Computed values

According to r²SCAN+rVV10, rhombohedral TlNa₂SbBr₆ (R3) has a mean Bader charge (Na) of 0.87 e, a mean Bader charge (Tl) of 0.70 e, a mean Bader charge (Sb) of 1.44 e and a mean Bader charge (Br) of -0.65 e.

According to r²SCAN, hexagonal ZnCuIrMg₃Y₃ (P-6) has a permittivity at 633 nm (ε1) of -8.3 and a permittivity at 633 nm (ε2) of 18.

At the r²SCAN+rVV10 level, Sn3TeSe8 (R-3m) shows an electrons per atom (filled shells, Se 4p) of 4.4 and a band centre from the Fermi level (filled shells, Se 4p) of -2.53 eV.

According to r²SCAN+U+rVV10, trigonal MnBiTlCl₆ (P-31c) has a hole mass (in the ab plane) of 3.1 m_e and a hole mass (along c) of 1.8 m_e.

According to r²SCAN, YPdIn4 (Cmcm) has a volume of 23.0 Å³/atom.

At the r²SCAN level, MgCu5In2 (P4/mmm) (remark: metallic, and in good metals electrons carry most of the heat) shows a bulk over shear modulus of 2.96, a longitudinal sound speed of 4.38 km/s, a transverse sound speed of 2.11 km/s, a mean sound speed of 2.37 km/s, a Debye temperature of 288 K and a minimum lattice thermal conductivity of 0.80 W/(m K).

At the r²SCAN level, orthorhombic GaNi₂Ge₂ (Pmmn) shows a colour CIELAB (L*) of 82, a colour CIELAB (a*) of -3, a colour CIELAB (b*) of 5 and a colour CIELAB (C*) of 6.

At the r²SCAN level, Mg4InGa15 (P4/mmm) shows a mean Bader charge (Mg) of 1.58 e, a mean Bader charge (In) of 0.22 e and a mean Bader charge (Ga) of -0.44 e.

At the r²SCAN+rVV10 level, trigonal ZrCaCl₆ (P-31c) shows a formation energy of -2.40 eV/atom.

According to r²SCAN, VRh5Zn4 (P4/mmm) has a states at the Fermi level per eV per atom of its element (V 3d) of 1.51, a states at the Fermi level per eV per atom of its element (Rh 4d) of 0.61 and a states at the Fermi level per eV per atom of its element (Zn 3d) of 0.017.

According to r²SCAN, LaYGaGe (Amm2) has an electrons per atom (filled shells, Ge 4p) of 3.0 and a band centre from the Fermi level (filled shells, Ge 4p) of -2.40 eV.

According to r²SCAN+rVV10, AgGeTeSe (P4mm) has a nearest neighbours (Ge–Se) of 2.39 Å, a nearest neighbours (Ag–Se) of 2.78 Å and a nearest neighbours (Ge–Te) of 2.85 Å.